Calculated properties

We ran PBEsol on Hf at the Ti position (next to 4 Mo and 6 Si) in NbMoTi2Si4 in #25 (1 in every 8 substituted) and found that its N(E) within ~0.4 eV of E_F is 0.530 states/eV per atom.